crystal & space group & case & method & result \\
\hline
Ni₂PdPtMn₂ & P4/mmm & under an applied pressure of 4 GPa & DFT-PBEsol & density of states within about 0.2 eV of the Fermi level 1.085 states/eV per atom; spin polarisation near the Fermi level -11.84 %; largest spin moment on one atom 3.508 μB \\
AgCr4MnSe8 & F-43m & - & DFT (r2SCAN) & formation energy -0.8 eV per atom \\
Lu₅Se₄S & I4/mmm & - & r2SCAN+D3(BJ) & theoretical band gap 0.0 eV \\
PdMn₄Sc₅ & P4/mmm & - & MACE-MPA-0 (machine-learned potential) & lowest optical phonon at the zone centre (negative if imaginary) 57.04 cm⁻¹ \\